Computed values

trigonal Al5InP3Sb3 (P3m1) (under biaxial strain of -0.8% in the (0001) plane) was studied in DFT-r2SCAN, where its E_strain equals 1.475 meV atom⁻¹ and its ⟨σ_∥⟩ (tension positive) equals -1.112 GPa.
Within PET-OMAD-S+D3(BJ) (machine-learned potential), orthorhombic AlGaS3 (Cmc21) (under biaxial strain of -0.75% in the (010) plane) is found to have a cell volume per atom of 18.3 Å3/atom.